crystal  symmetry  case  method  remark  result
LiVCl₃  R3c, rhombohedral  transition: Curie  r²SCAN+U fit to orders, Monte Carlo  -  Curie temperature T_C by total-energy mapping 17 K
TlFe(SO₄)₂  C2/m, monoclinic  -  r²SCAN  -  formation energy from the elements -1.5 eV/atom
Ca₂ZnP₂  Cmc2₁, orthorhombic  -  r²SCAN  -  volumetric mass density 3.14 g/cm³; energy relative to the most stable decomposition products -66 meV per atom; cohesive energy 3.65 eV/atom
AuMo₂S₄Br  Pmm2, orthorhombic  -  r²SCAN+rVV10  -  static relative permittivity 9
Cu₂N₂ICl  Pmn2₁, orthorhombic  -  r²SCAN  the crystal is unstable  energy released on O₂ uptake 3.38 eV per molecule
Y₄NiMn₃O₁₂  P1̄, triclinic  -  r²SCAN+U  -  maximum magnetic moment on an individual atom 3.34 μ_B; spontaneous magnetization 0.68 T; energy of the lowest non-ferromagnetic order relative to the ferromagnetic state 9 meV per magnetic atom
La₂Mo₅N₉  P4/mmm, tetragonal  -  r²SCAN  -  mean atomic volume 12 A^3/atom
Ra₃AgO₄  Pmmm, orthorhombic  -  r²SCAN  -  volumetric mass density 8.55 g/cm³; cohesive energy 4.38 eV/atom; Fermi-level density of states 0.081 per eV per atom
NaNi₂O₄  R3̄m, rhombohedral  -  r²SCAN+U  -  calculated bandgap 0.4 eV
Li₂NiGe  I4/mmm, tetragonal  -  r²SCAN  -  volumetric mass density 4.77 g/cm³; cohesive energy 3.13 eV/atom; Fermi-level density of states 0.408 per eV per atom
EuRhAs  I4₁md, tetragonal  -  r²SCAN  -  volumetric mass density 8.48 g/cm³; cohesive energy 4.55 eV/atom; Fermi-level density of states 1.00 per eV per atom
LuAl₃Se₆  P622, hexagonal  -  HSE06  -  calculated minimum direct band gap 3.69 eV